Computed values

formula & symmetry & system & functional & result \\
\hline
rutile-type CoF$_{2}$ & - & +4.5% shear strain between [100] and [001] & MACE-MPA-0 (machine-learned potential) & E$_{strained}$ − E$_{unstrained}$ 2.176 meV/atom; tangential stress 1.264 GPa \\
LaRu3Si2 & P6/mmm & -2.4% biaxial strain in the (0001) plane & MACE-MPA-0 (machine-learned potential) & E$_{strained}$ − E$_{unstrained}$ 8.895 meV/atom; average in-plane stress (tensile positive) -3.431 GPa \\
Ca2LaFeO6 & R-3 & -2.4% biaxial strain in the (0001) plane & PET-OMat-S (machine-learned potential) & E$_{strained}$ − E$_{unstrained}$ 13.17 meV/atom; average in-plane stress (tensile positive) -6.589 GPa \\
corundum-type Cr$_{2}$O$_{3}$ & - & +1% biaxial strain in the (11-20) plane, other dimensions held & rigid-ion Morse (force field) & E$_{strained}$ − E$_{unstrained}$ 3.240 meV/atom; average in-plane stress (tensile positive) 5.157 GPa \\
CdHgTe$_{2}$ & P3m1, no. 156 & -2% biaxial strain in the (0001) plane & Stillinger-Weber (force field) & E$_{strained}$ − E$_{unstrained}$ 6.457 meV/atom; average in-plane stress (tensile positive) -1.566 GPa \\
Hf$_{2}$Zr$_{3}$C$_{5}$ & R$\bar{3}$m, no. 166 & +1% biaxial strain in the (10-10) plane, other dimensions held & PET-OMat-S (machine-learned potential) & E$_{strained}$ − E$_{unstrained}$ 4.414 meV/atom; average in-plane stress (tensile positive) 5.372 GPa \\
In$_{6}$AlSb$_{7}$ & R3, no. 146 & -3.6% biaxial strain in the (0001) plane, other dimensions held & PET-OMat-S (machine-learned potential) & E$_{strained}$ − E$_{unstrained}$ 29.22 meV/atom; average in-plane stress (tensile positive) -3.957 GPa \\
Cd$_{2}$STe & P3m1, no. 156 & +1.5% biaxial strain in the (0001) plane, other dimensions held & Stillinger-Weber (force field) & E$_{strained}$ − E$_{unstrained}$ 4.588 meV/atom; average in-plane stress (tensile positive) 1.659 GPa \\
In$_{2}$AlGaAs$_{4}$ & Pm, no. 6 & +2.25% biaxial strain in the (010) plane, other dimensions held & GGA-PBE & E$_{strained}$ − E$_{unstrained}$ 9.774 meV/atom; average in-plane stress (tensile positive) 2.703 GPa \\
FeCoB$_{2}$ & Pmn2$_{1}$, no. 31 & -1.5% biaxial strain in the (010) plane, other dimensions held & SevenNet-0 (machine-learned potential) & E$_{strained}$ − E$_{unstrained}$ 7.875 meV/atom; average in-plane stress (tensile positive) -11.35 GPa \\
Al$_{2}$GaInSb$_{4}$ & P3m1, #156 & (0001) biaxial strain, ε = -3% & GGA-PBEsol & E$_{strained}$ − E$_{unstrained}$ 19.68 meV/atom; average in-plane stress (tensile positive) -3.610 GPa \\
Ni3Sn2Sb2 & C2/m & +1.5% shear strain between [010] and [100] & SevenNet-0 (machine-learned potential) & E$_{strained}$ − E$_{unstrained}$ 0.226 meV/atom; tangential stress 0.256 GPa \\
Ta4MoS10 & - & sheet, +3.2% biaxial strain in its plane & CHGNet 0.3.0 (machine-learned potential) & E$_{strained}$ − E$_{unstrained}$ 19.35 meV/atom; mean normal membrane stress (tension positive) 2.980 N/m \\
BaSr2Sn3O9 & P4/mmm & -3% biaxial strain in the (001) plane & MACE-MPA-0 (machine-learned potential) & E$_{strained}$ − E$_{unstrained}$ 26.51 meV/atom; average in-plane stress (tensile positive) -10.78 GPa \\
KSrCO$_{3}$F & P$\bar{6}$m2, no. 187 & -2% biaxial strain in the (0001) plane & GGA-PBEsol & E$_{strained}$ − E$_{unstrained}$ 5.382 meV/atom; average in-plane stress (tensile positive) -2.861 GPa \\
VNi$_{3}$Te$_{8}$ & - & free-standing 2D crystal, +2.25% biaxial strain in its plane & SevenNet-0 (machine-learned potential) & E$_{strained}$ − E$_{unstrained}$ 2.605 meV/atom; mean normal membrane stress (tension positive) 0.461 N/m \\